We ran r2SCAN on orthorhombic TiTa₂Si₆ (space group #21) and found that its electron-phonon coupling constant λ is 0.251 and its electron mean free path at room temperature is 18.55 nm.
When cubic CaYCuAg (space group #216) is calculated with LDA, the N(E) within ~0.2 eV of E_F is 0.693 states/eV per atom and the average Fermi velocity is 5.294 10⁵ m/s.
When stannite Cu2HgSiTe4 (space group I-42m) (+1% biaxial strain in the (110) plane) is calculated with PET-MAD-S 1.6+D3(BJ) (machine-learned potential), the energy relative to the unstrained structure is 1.873 meV per atom and the average in-plane stress (tensile positive) is 1.024 GPa.
We ran HSE06 on tetragonal CaYSb (space group #129) (on the lattice of CaScSb) and found that its computed bandgap energy is 0.00 eV.
When orthorhombic BaSrMgAs₂ (space group #36) is calculated with PBEsol (remark: without LO-TO splitting), the top zone-centre optical mode is 271 cm^-1.
When NbW4RuC6 (space group P-6m2) is calculated with PBEsol, the room-temperature resistivity is 36.1 uOhm cm.
We ran HSE06+D3 on orthorhombic AuC₂N₃ (space group #63) and found that its unit-cell parameter a is 3.548 Å, its b-axis length is 6.176 Å, its c lattice constant is 16.63 Å, its ρ_calc is 4.794 g/cm³, its ⟨d_NN⟩ is 1.312 Å and its shortest bond length from Au to its first coordination sphere is 1.954 Å.
When orthorhombic SrCu₂Si₂ (space group #69) is calculated with PBEsol, the c lattice constant is 9.832 Å, the ρ_calc is 5.330 g/cm³, the ⟨d_NN⟩ is 2.564 Å and the average distance from Sr to its 16 nearest neighbors is 3.195 Å.
When Cd2Ge2AsP3 (space group C2) (+2% uniaxial strain along [100], other dimensions held) is calculated with optB86b-vdW, the computed bandgap energy is 0.36 eV.
We ran HSE06 on orthorhombic Sc₂NiZn (space group #38) and found that its formation energy per atom is -0.37 eV per atom.
We ran AK13 on Al7P5As2 (space group R3m) and found that its direction-averaged optical dielectric constant is 6.666, its directionally averaged long-wavelength refractive index is 2.582 and its birefringence (n_e − n_o) is -0.001.
When tetragonal Pb₂Fe₂OS₂F₂ (space group #139) (at 2 GPa) is calculated with PBEsol, the V/N is 15.3 Å³/atom.
We ran PBEsol on BaCaCu4Si4 (space group Cmmm) and found that its lowest zone-centre optic mode frequency (negative when imaginary) is 68.34 cm^-1.
We ran HSE06 on K2CaCdSb2 (space group P-4m2) (+2.4% uniaxial strain along [100], other dimensions held) and found that its computed direct band gap is 1.185 eV, its energy relative to the unstrained structure is 2.873 meV per atom and its uniaxial stress (tension positive) is 1.070 GPa.
When trigonal CaMg₂P₂ (space group #164) is calculated with r2SCAN, the bulk modulus B_0 is 62 GPa.
When orthorhombic GaAl₅Sb₆ (space group #21) is calculated with PET-OMAD-S (machine-learned potential), the Debye temperature Θ_D from the average sound velocity is 274.1 K.
We ran PBEsol on rhombohedral strontium hafnium oxide (SrHfO₃) (space group #167) (remark: without LO-TO splitting) and found that its top zone-centre optical mode is 823 cm^-1.
When tetragonal Zr₂As₂S (space group #139) is calculated with HSE06, the computed bandgap energy is 0.00 eV.
We ran optB88-vdW on rhombohedral Y₂LuAlS₆ (space group #146) and found that its directionally averaged hole effective mass (harmonic mean) is 0.545 m0.
We ran PET-OMAD-S (machine-learned potential) on tetragonal W₂SiP (space group #99) and found that its formation energy per atom is -0.34 eV per atom.
We ran PET-OMat-S (machine-learned potential) on cubic Pt₆In₂N (space group #225) and found that its formation energy per atom is 0.04 eV per atom.
When orthorhombic Ta₂ZnAl (space group #38) (+3% biaxial strain in the (001) plane) is calculated with PBEsol, the V/N is 16.6 Å³/atom.
We ran r2SCAN on orthorhombic VWO₅ (space group #38) (on the lattice of RuWO5) (remark: without LO-TO splitting) and found that its top zone-centre optical mode is 809 cm^-1.
When tetragonal GaAlSb₂ (space group #122) is calculated with HSE06 (remark: doubtful: it includes the strain energy of another functional's geometry), the E − E(P4̄m2) is -0.56 meV per atom.
We ran LDA on Sb2Te3 (space group I41md) (on the lattice of In2Te3) and found that its lowest zone-centre optic mode frequency (negative when imaginary) is -54.00 cm^-1.
When tetragonal Pt₄NbW₃ (space group #139) is calculated with PBEsol, the formation energy per atom is -0.33 eV per atom.
When trigonal RbCdAsF₆ (space group #149) is calculated with r2SCAN (remark: without LO-TO splitting), the top zone-centre optical mode is 443 cm^-1.
When BaNb2O6 (space group Pbam) is calculated with LAK (remark: doubtful: it includes the strain energy of another functional's geometry), the formation energy per atom is -3.07 eV per atom.
When trigonal Y₃As₂Bi (space group #164) is calculated with PBEsol, the computed bandgap energy is 0.00 eV.
When Sr2PbSnO6 (space group P21/c) is calculated with MACE-MPA-0 (machine-learned potential), the bulk modulus B_0 is 124 GPa.
We ran r2SCAN on orthorhombic Zr₂TiN (space group #71) and found that its V/N is 16.9 Å³/atom.
We ran PBEsol on trigonal GaAl₃N₄ (space group #156) and found that its V/N is 10.7 Å³/atom.